Calculated properties

Task: estimate the HSE06 result for NaLaIn2Cl6 (R3).
Answer: elastic stiffness constant C13 8.24 GPa, elastic stiffness constant C33 14.70 GPa, elastic stiffness constant C44 5.96 GPa, VRH Poisson's ratio 0.322, polycrystalline longitudinal sound velocity 2.546 km/s and polycrystalline transverse sound velocity 1.305 km/s

Q: What does BEEF-vdW give for Bi3O4I (P4/mmm, no. 123)?
A: The elastic stiffness constant C13 is 27.96 GPa, the elastic stiffness constant C33 is 69.33 GPa, the elastic stiffness constant C44 is 18.97 GPa, the VRH Poisson's ratio is 0.282, the polycrystalline longitudinal sound velocity is 3.417 km/s and the polycrystalline transverse sound velocity is 1.882 km/s.

Task: estimate the PBEsol result for SrPbWMoO8 (I-4).
Answer: elastic stiffness constant C13 49.47 GPa, elastic stiffness constant C33 99.48 GPa, elastic stiffness constant C44 28.43 GPa, VRH Poisson's ratio 0.323, polycrystalline longitudinal sound velocity 4.102 km/s and polycrystalline transverse sound velocity 2.099 km/s

Task: estimate the PBEsol result for the Rh-In compound RhIn2 (P4/mmm, no. 123).
Answer: elastic stiffness constant C13 80.66 GPa, elastic stiffness constant C33 223.1 GPa, elastic stiffness constant C44 44.26 GPa, direction-averaged Drude plasma frequency 6.104 eV, in-plane Drude plasma frequency 6.682 eV and free-carrier plasma energy in the c direction 4.740 eV

Q: What does PBEsol give for LiCdPO4 (I-4)?
A: The elastic stiffness constant C13 is 52.53 GPa, the elastic stiffness constant C33 is 73.93 GPa, the elastic stiffness constant C44 is 26.50 GPa, the VRH Poisson's ratio is 0.348, the polycrystalline longitudinal sound velocity is 4.790 km/s and the polycrystalline transverse sound velocity is 2.314 km/s.

Task: estimate the GFN1-xTB (tight binding) result for TiGe3C4 (R3m, no. 160).
Answer: elastic stiffness constant C13 85.28 GPa, elastic stiffness constant C33 279.1 GPa, elastic stiffness constant C44 61.82 GPa, VRH Poisson's ratio 0.282, polycrystalline longitudinal sound velocity 7.045 km/s and polycrystalline transverse sound velocity 3.884 km/s

Q: What does HSE06 give for ScCu2Ga (P4/mmm)?
A: The elastic stiffness constant C13 is 85.51 GPa, the elastic stiffness constant C33 is 130.5 GPa, the elastic stiffness constant C44 is 18.34 GPa, the VRH Poisson's ratio is 0.383, the polycrystalline longitudinal sound velocity is 4.365 km/s and the polycrystalline transverse sound velocity is 1.903 km/s.

Q: What does PBEsol give for BeZnGe2N4 (I-4, no. 82)?
A: The elastic stiffness constant C13 is 144.7 GPa, the elastic stiffness constant C33 is 300.1 GPa, the elastic stiffness constant C44 is 164.5 GPa, the VRH Poisson's ratio is 0.243, the polycrystalline longitudinal sound velocity is 7.886 km/s and the polycrystalline transverse sound velocity is 4.592 km/s.

Q: What does PBEsol give for Cd8SeTe7 (P-4m2, no. 115)?
A: The elastic stiffness constant C13 is 36.70 GPa, the elastic stiffness constant C33 is 53.54 GPa, the elastic stiffness constant C44 is 19.96 GPa, the VRH Poisson's ratio is 0.349, the polycrystalline longitudinal sound velocity is 3.250 km/s and the polycrystalline transverse sound velocity is 1.565 km/s.

Q: What does HSE06 give for MnRh2Al3 (P4/mmm)?
A: The elastic stiffness constant C13 is 100.6 GPa, the elastic stiffness constant C33 is 187.2 GPa, the elastic stiffness constant C44 is 112.8 GPa, the maximum local spin moment is 3.672 Bohr magnetons, the VRH Poisson's ratio is 0.227 and the polycrystalline longitudinal sound velocity is 6.242 km/s.

Task: estimate the BEEF-vdW result for CdPbTeO6 (P312, no. 149).
Answer: elastic stiffness constant C13 47.90 GPa, elastic stiffness constant C33 99.80 GPa, elastic stiffness constant C44 23.43 GPa, VRH Poisson's ratio 0.331, polycrystalline longitudinal sound velocity 4.405 km/s and polycrystalline transverse sound velocity 2.214 km/s

Task: estimate the r²SCAN result for Gd2Ni2GeSi (P-6m2, no. 187).
Answer: elastic stiffness constant C13 85.30 GPa, elastic stiffness constant C33 100.0 GPa, elastic stiffness constant C44 46.36 GPa, maximum local spin moment 7.082 Bohr magnetons, VRH Poisson's ratio 0.346 and polycrystalline longitudinal sound velocity 4.381 km/s